Simulation summary

Calculations on Y2V4Ga3C3 in C2/c with r2SCAN meta-GGA yield a 4d-projected electron count per Y site in the occupied bands of 2.2, a 3d-projected electron count per V site in the occupied bands of 3.8, an occupied V 3d band center relative to the Fermi level of -2.43 eV, a 4s-projected electron count per Ga site in the occupied bands of 1.0, an occupied Ga 4s band center relative to the Fermi level of -6.93 eV and a 4p-projected electron count per Ga site in the occupied bands of 2.4.
Calculations on La2Pt4Sn3Bi in P-4m2 with r2SCAN meta-GGA yield a 5d-projected electron count per La site in the occupied bands of 2.0, an occupied La 5d band center relative to the Fermi level of -2.42 eV, a 4f-projected electron count per La site in the occupied bands of 0.2, an occupied La 4f band center relative to the Fermi level of -1.83 eV, a 5d-projected electron count per Pt site in the occupied bands of 9.0 and an occupied Pt 5d band center relative to the Fermi level of -3.46 eV.
With r2SCAN meta-GGA, we obtain for Cu2SnS2 in Pm a 3d-projected electron count per Cu site in the occupied bands of 9.7, a band center ε_3d − E$_{VBM}$ of occupied Cu states of -2.37 eV, a 5s-projected electron count per Sn site in the occupied bands of 1.9, a band center ε_5s − E$_{VBM}$ of occupied Sn states of -6.20 eV, a 5p-projected electron count per Sn site in the occupied bands of 1.7 and a 3p-projected electron count per S site in the occupied bands of 4.8.
Calculations on C$_6$H$_{20}$FeN$_{14}$O$_8$ in P$\bar{1}$, triclinic with r²SCAN+rVV10 yield a 2p-projected electron count per N site in the occupied bands of 2.9, a band center ε_2p − E$_{VBM}$ of occupied N states of -6.12 eV, a 1s-projected electron count per H site in the occupied bands of 0.4 and a band center ε_1s − E$_{VBM}$ of occupied H states of -9.52 eV.
With r²SCAN+rVV10, we obtain for C14H9ClN2O2 in P21 a 2p-projected electron count per C site in the occupied bands of 2.7, a band center ε_2p − E$_{VBM}$ of occupied C states of -4.90 eV, a 1s-projected electron count per H site in the occupied bands of 0.7, a band center ε_1s − E$_{VBM}$ of occupied H states of -5.87 eV, a 2p-projected electron count per O site in the occupied bands of 4.4 and a band center ε_2p − E$_{VBM}$ of occupied O states of -5.37 eV.
Calculations on Sr₂RhPdAl₄ in Amm2 with r2SCAN meta-GGA yield a 4d-projected electron count per Rh site in the occupied bands of 8.6, an occupied Rh 4d band center relative to the Fermi level of -2.63 eV, a 4d-projected electron count per Pd site in the occupied bands of 9.4, an occupied Pd 4d band center relative to the Fermi level of -3.83 eV, a 3p-projected electron count per Al site in the occupied bands of 2.4 and an occupied Al 3p band center relative to the Fermi level of -2.59 eV.
Calculations on Rh$_3$Ca$_2$Si in P6$_3$/mmc, hexagonal with r2SCAN meta-GGA yield a 4d-projected electron count per Rh site in the occupied bands of 8.6, an occupied Rh 4d band center relative to the Fermi level of -2.22 eV, a 3p-projected electron count per Si site in the occupied bands of 2.8 and an occupied Si 3p band center relative to the Fermi level of -3.83 eV.
Calculations on SnLa$_3$O in C2/m, monoclinic with r²SCAN+rVV10 yield a 5d-projected electron count per La site in the occupied bands of 1.9, an occupied La 5d band center relative to the Fermi level of -1.90 eV, a 4f-projected electron count per La site in the occupied bands of 0.2, an occupied La 4f band center relative to the Fermi level of -2.09 eV, a 5s-projected electron count per Sn site in the occupied bands of 1.4 and an occupied Sn 5s band center relative to the Fermi level of -7.09 eV.